{"formula": "tetragonal SrTiO3", "sg": "I4/mcm", "case": "Na on Sr's site next to Na on Sr's site, charge -1, spin 1/2, about C1 symmetry, nucleus: Sr with 12 O at 2.63 to 2.92 Å, 2.92 Å from the atom with the most spin", "xc": "PBEsol on HSE06 geometries", "remark": "this charge is never the stable one; some of the distortion may be the host's own", "⁸⁷Sr quadrupolar coupling constant C_Q [MHz]": 8.48, "net spin within the atom's Voronoi cell [electrons]": -0.002}
{"formula": "m-HfO₂", "case": "W-Sr pair (W_Hf–Sr_Hf), charge +1, spin 1/2, about C1 symmetry, nucleus: Sr with 7 O at 2.33 to 2.47 Å, part of the defect, 2.37 Å from the atom with the most spin", "xc": "r2SCAN on HSE06 geometries", "remark": "this charge is never the stable one", "⁸⁷Sr quadrupolar coupling constant C_Q [MHz]": -69.8, "net spin within the atom's Voronoi cell [electrons]": 0.017}
{"formula": "beta-Ga2O3", "sg": "C2/m", "case": "Sr on Ga's site, charge 0, spin 1/2, on the Ga site with 6 O at a mean 2.00 Å, about C1 symmetry, nucleus: Sr with 7 O at 2.25 to 2.95 Å, part of the defect, 2.39 Å from the atom with the most spin", "xc": "DD-PBE0 on HSE06 geometries", "remark": "a lower, rearranged state exists", "⁸⁷Sr quadrupolar coupling constant C_Q [MHz]": 81.0, "net spin within the atom's Voronoi cell [electrons]": 0.012}